First-principles data

intermediate of the gas-phase reaction Hf(CH3O)(MeCp)2(CH3) + Si(NH2)4 → Hf(MeCp)2(CH3)(NH2) + Si(NH2)3(OCH3), singlet, with both the old and the new bonds; second reactant: a molecular model of an amino group; surface modeled: silicon nitride by ωB97X-D3(BJ) -> entropy at 298 K and 1 bar relative to the separated reactants -222.6 J/(mol K), total Hirshfeld charge on the first reactant's atoms 0.05 e
antipolar orthorhombic (Pbca) HfO2 with Si on 6.25% of the cation sites, with the dopants filling adjacent cation planes in turn, normal to the polar phase's c axis, stress-free, Hf30Si2O64 cell by HSE06 on r²SCAN+rVV10 geometries (remark: not checked against measurements) -> energy relative to the polar Pca21 phase 19.6 meV per formula unit
clean amorphous InGaZnO4 surface, N atom (bonded to 2 C and Zr) of intact adsorbed Zr(NMe2)4, coverage 0.86 per nm² by r²SCAN ΔSCF on r²SCAN+rVV10 geometries (remark: not checked against measurements; one small patch, and a learned potential made the glass; partly dissociated, with a bond stretched by over 18%) -> core-level N 1s binding-energy shift (relative to N bonded to 2 C and Zr in gaseous Zr(NMe2)4) 0.83 eV, initial-state part of the N 1s shift (relative to N bonded to 2 C and Zr in gaseous Zr(NMe2)4) 1.81 eV, final-state (screening) part of the N 1s shift (relative to N bonded to 2 C and Zr in gaseous Zr(NMe2)4) -0.98 eV
zinc-blende SiGe [F-43m], vacancy of Ge next to a vacancy of Si, an ordered alloy, charge -3, spin 1/2, about C1 symmetry, nucleus: Ge with 3 Si at 2.42 to 2.45 Å, 3.41 Å from the atom with the most spin by PBEsol on HSE06 geometries (remark: sensitive to the k-mesh; the isotropic part lacks core polarization) -> isotropic ⁷³Ge hyperfine coupling a -92.9 MHz, axial ⁷³Ge hyperfine coupling b (A∥ = a + 2b) -4.32 MHz
the gas-phase ion-pair formation e⁻ + AuMe(PH3) → Au(PH3)⁺ + CH3⁻ + e⁻ by B2GP-PLYP-D3(BJ)//ωB97X-D3(BJ) (remark: not checked against measurements) -> thermochemical threshold energy at 0 K 9.79 eV
4H-silicon carbide [#186], nearest-neighbor C(Si)–H(i) pair, 4H polytype, charge +1, Cs symmetry, local vibrational mode: the 4th highest of 6, in a phonon gap by r2SCAN meta-GGA (remark: its lab check passed, but had no case like this) -> isotope shift of the harmonic wavenumber (D in place of the defect's H) -13.2 cm-1, harmonic H/D wavenumber ratio (D in place of the defect's H) 1.020, isotope shift of the harmonic wavenumber (¹³C in place of ¹²C at the defect's C) -1.4 cm-1, isotope shift of the harmonic wavenumber (¹³C in place of ¹²C at a C 1.09 Å from the defect's H) -13.2 cm-1
gaseous SbF2, name: antimony difluoride by binary-encounter-Bethe (BEB) theory on Hartree-Fock orbitals with an ωB97M-V threshold (remark: not checked against measurements) -> electron-impact ionization rate coefficient (Maxwellian electrons, kT = 2 eV) 1.9e-16 m³/s, electron-impact ionization rate coefficient (Maxwellian electrons, kT = 3 eV) 1.2e-15 m³/s, electron-impact ionization rate coefficient (Maxwellian electrons, kT = 5 eV) 6.8e-15 m³/s, electron-impact ionization rate coefficient (Maxwellian electrons, kT = 10 eV) 3.5e-14 m³/s
Al(CH3)Cl(a) → Al(CH3)(a) + Cl(a) on the W(110) facet by harmonic transition-state theory on rev-vdW-DF2 (remark: this method missed its lab check on barriers; a bond is so stretched that an adsorbate may be little more than its pieces) -> log10 of the forward rate constant in s⁻¹ (200 °C) 12.2, log10 of the forward rate constant in s⁻¹ (300 °C) 12.2, log10 of the forward rate constant in s⁻¹ (400 °C) 12.3
AlH2(a) → AlH(a) + H(a) on the Pt(111) facet by harmonic transition-state theory on RPBE//rev-vdW-DF2 -> log10 of the backward rate constant in s⁻¹ (300 °C, per site at unit coverages) 7.4
dried amorphous SiO2, with strained, exposed Si and 1.4 free OH per nm², N atom (bonded to 2 H and C, and to Si of the surface) of intact adsorbed aniline, coverage 0.69 per nm² by r²SCAN ΔSCF on r²SCAN+rVV10 geometries (remark: not checked against measurements; one small patch, and a learned potential made the glass; the surface is metastable, as it has a lower form) -> core-level N 1s binding-energy shift (relative to N bonded to 2 H and C in gaseous aniline) 2.34 eV, initial-state part of the N 1s shift (relative to N bonded to 2 H and C in gaseous aniline) 3.15 eV, final-state (screening) part of the N 1s shift (relative to N bonded to 2 H and C in gaseous aniline) -0.81 eV
single B_Si defect in the first atomic layer of Ni/Si-terminated NiSi(111), axes b < a < c by r²SCAN+rVV10 on rescaled rev-vdW-DF2 geometries (remark: the same calculation in rev-vdW-DF2 missed its lab check on pure metals) -> substitution energy (B taken from gaseous BH3 minus 3/2 H2, Si returned to solid Si) -0.22 eV, segregation energy (from the like site 4.9 Å deep, negative if this site is favored) -0.56 eV
pseudomorphic Co film on Rh(110) by RPBE (remark: the same calculation in r2SCAN+rVV10 missed its lab check on wetting; two layers have merged into one denser, buckled layer) -> energy per atom to add monolayer 3 from the unstrained bulk metal -0.09 eV
bare Mo(110), HfCl4 adsorbed on a full inhibitor layer of acetylacetone (enol) (bound by Hacac → C5H7O2* + ½ H2; 3.3 per nm²), 1.54 nm² cell by optB88-vdW//r²SCAN+rVV10 (remark: not checked against measurements) -> molecular adsorption energy (negative if bound) -0.60 eV
Me2S2 adsorbed on hydroxylated α-Al2O3(0001), with 15.3 bridging OH per nm², coverage 0.73 per nm², intact by r²SCAN+rVV10 (remark: not checked against measurements) -> adsorption energy (negative if bound) -0.58 eV
AlN(0001) with 3/4 ML NH2 and 1/4 ML NH3 on the top-layer Al atoms, reaction N-H* + Hf(MeCp)2Me(OMe) → N-Hf(MeCp)2(OMe)* + CH4 (Hf(MeCp)2Me(OMe) = methoxo(methyl)bis(methylcyclopentadienyl)hafnium), 1.00 nm² cell by optB88-vdW//r²SCAN+rVV10 (remark: r2SCAN+rVV10 missed its lab check on barriers; an approximate top, which may be no true saddle; the polar slab has an unscreened field; the saddle may be that of another motion) -> activation barrier (from the adsorbed state) 2.15 eV, transition-state energy (relative to the separated reactants) 1.11 eV
rock-salt ZrN [Fm-3m], averaged over orientations, single crystal with fully diffuse surfaces by RPBE + a Boltzmann size-effect model (remark: not checked against measurements; its bulk resistivity comes from a calculation that missed its lab check; the phonons aren't converged) -> square-wire resistivity at 295 K (5 nm wide) 27.0 μΩ cm, square-wire resistivity at 295 K (10 nm wide) 20.1 μΩ cm, square-wire resistivity at 295 K (20 nm wide) 16.8 μΩ cm, square-wire resistivity at 295 K (50 nm wide) 15.0 μΩ cm